Simulation summary

Hg substituting for Ga in PtGa (P213) (1 in 16) was studied in PBE, where its energy of substitution equals 1.79 eV.
GeHfSiN₄ (Pm, No. 6) was studied in HSE06, where its calculated band-gap energy equals 3.27 eV.
Within PBEsol, Al3In3P4As2 (Cm) is found to have an average distance from In to its 4 nearest neighbors of 2.553 Å and an average distance from Al to its 4 nearest neighbors of 2.419 Å.
Within PBE, the wurtzite copper iodide(101̄0) surface (P6₃mc, No. 186) (14.9 Å thick film) is found to have a valence band maximum below the vacuum level of 4.69 eV. In the lab, CuI (F-43m) shows an ionisation energy of 5.2 eV.
TaNbW₂O₈ (Cmm2, No. 35) was studied in PBEsol, where its B0 equals 275 GPa.
Within r2SCAN, InAl₃O₆ (R3, No. 146) is found to have an a-axis length of 4.952 Å and a c of 13.31 Å.
Within HSE06, the Sc₂TiSiO₇(0 1 0) surface (Cm, No. 8) (13.0 Å thick film) is found to have a valence band maximum below the vacuum level of 7.34 eV.
Within SCAN, boron on the aluminum site (B_Al) (site 3 of 3) in CoAg₂Al₃ (P3m1, No. 156) (1 in every 12 substituted) (remark: doubtful: it includes the strain energy of another functional's geometry) is found to have an energy of substitution of 1.88 eV.